Simulation summary

At the PET-MAD-S 1.6 (machine-learned potential) level, Ca3BN2Br3 (space group R32) shows a bulk modulus of 21 GPa.